Task: estimate the DFT-PBE result for GeN₈Si₄Zr (C2/m, No. 12) (remark: doubtful: it includes the strain energy of another functional's geometry).
Answer: E_f -0.63 eV per atom